Calculated properties

r2SCAN gives the (101) facet of tetragonal Mo4BSi (P4/mcc) (7.4-Å-thick slab) a workfunction of 4.27 eV.

GAM predicts that the (100) facet of tetragonal CaRuAsF (P4/nmm) (12.1-Å-thick slab) has a workfunction of 3.65 eV.

LDA predicts that the (10-10) surface of Sc4IrCu2Al (R-3m) (5.3 Å film) has a workfunction of 3.14 eV.

MS1 predicts that a film with its surfaces parallel to the (110) planes of CoGaGe (thickness ≈ 10 Å, indices referred to the ordered cell, Ni substituted for the outermost Co) has a workfunction of 4.69 eV.

PBEsol gives the (11-20) facet of hexagonal CePdSb (P6_3/mmc) (6.8-Å-thick slab) a workfunction of 3.63 eV.

r²SCAN+rVV10 gives the (100) surface of Sc3SnO (P4/mbm) (12.3 Å film) a workfunction of 2.79 eV.

PBEsol gives the (100) facet of tetragonal BaSrRu2O6 (I-42m) (8.3-Å-thick slab) (remark: doubtful) a workfunction of 4.41 eV.

r2SCAN predicts that a film with its surfaces parallel to the (100) planes of RuRh8 (~8 Å slab cut parallel to {110} of the cubic parent structure, with Ni occupying the outermost Rh sites) (remark: doubtful) has a workfunction of 4.57 eV.

r2SCAN predicts that the (110) facet of orthorhombic BaCuMnSe3 (Cmcm) (7.6-Å-thick slab) has a workfunction of 4.28 eV.

vdW-DF3-opt1 gives a film with its surfaces parallel to the (010) planes of AgInTiS3 (thickness t ≈ 8 Å (ordered-cell indices)) a workfunction of 4.64 eV.

r2SCAN gives a film with its surfaces parallel to the (101) planes of Mn2Co4Ga2C (thickness ≈ 8 Å, indices referred to the ordered cell, Rh substituted for the outermost Co) (remark: doubtful) a workfunction of 4.56 eV.

HISS predicts that the (010) surface of Bi3AsSe2 (C2/c) (13.8 Å film) has a workfunction of 3.45 eV.

r²SCAN+rVV10+SOC predicts that the (110) facet of tetragonal Zr5Zn (P4/mmm) (6.7-Å-thick slab) has a workfunction of 4.01 eV.

HISS predicts that the (110) facet of orthorhombic TaPt2Si3 (Pmc2_1) (10.0-Å-thick slab) has a workfunction of 4.94 eV.

HISS+SOC gives the (010) facet of orthorhombic TiTa2Mo (Immm) (9.2-Å-thick slab) a workfunction of 4.96 eV.

HSE06 gives a film with its surfaces parallel to the (100) planes of Ta4Rh5 (~8 Å slab cut parallel to {110} of the cubic parent structure, with Co occupying the outermost Rh sites) (remark: doubtful: the result may owe much to the strain of another method's geometry) a workfunction of 4.14 eV.

r²SCAN+SOC predicts that the (10-10) facet of hexagonal Zr2Ta3Ir (P6_3/mmc) (9.5-Å-thick slab) has a workfunction of 3.90 eV.

r²SCAN+SOC predicts that the (100) facet of orthorhombic NbPtPd4 (Cmmm) (7.8-Å-thick slab) has a workfunction of 4.77 eV.

LDA predicts that the (11-20) facet of hexagonal ordered AlP0.5As0.5 (P-6m2) (5.5-Å-thick slab) (remark: doubtful) has a workfunction of 5.54 eV.

PBEsol gives the (11-20) facet of hexagonal Ta2CN (P-6m2) (4.5-Å-thick slab) a workfunction of 4.21 eV.

HSE03 gives the (100) facet of tetragonal Y2HfP3 (I4/mmm) (11.6-Å-thick slab) a workfunction of 3.40 eV.

AM05 predicts that the (100) facet of tetragonal LaAuZn2Ge (I4mm) (6.3-Å-thick slab) (remark: doubtful: the cell's symmetry or starting geometry may have kept it from a lower structure) has a workfunction of 3.45 eV.

LDA gives the (100) facet of tetragonal URu2Si2 (I4/mmm) (8.2-Å-thick slab) (remark: not the ground state) a workfunction of 4.60 eV.

LDA predicts that the (11-20) facet of trigonal Sc3Zn2Ga (P-3m1) (4.7-Å-thick slab) has a workfunction of 3.79 eV.

PBEsol gives the (10-10) facet of hexagonal Y3NiSn5 (P-62m) (19.9-Å-thick slab) a workfunction of 3.39 eV.

TASK gives the (100) facet of tetragonal AgAl (P4/nmm) (4.3-Å-thick slab) a workfunction of 3.97 eV.

LDA gives the (101) facet of tetragonal V3Mo2Rh (P4/mmm) (5.7-Å-thick slab) a workfunction of 3.57 eV.

vdW-DF predicts that the (100) facet of tetragonal ScPd7Ga2 (I4/mmm) (8.0-Å-thick slab) has a workfunction of 4.30 eV.

HSEsol gives the (100) surface of Ni2AuGa (Pmma) (8.9 Å film) a workfunction of 4.33 eV.

PBEsol predicts that the (10-10) facet of trigonal NaLiTa2S4 (P-3m1) (11.6-Å-thick slab) (remark: doubtful) has a workfunction of 4.31 eV.

r2SCAN predicts that the (010) facet of monoclinic La6PtSe5 (C2/m) (19.1-Å-thick slab) has a workfunction of 2.50 eV.

PBEsol predicts that the (11-20) surface of Pt2NiAgAl6 (P3m1) (6.3 Å film) has a workfunction of 4.72 eV.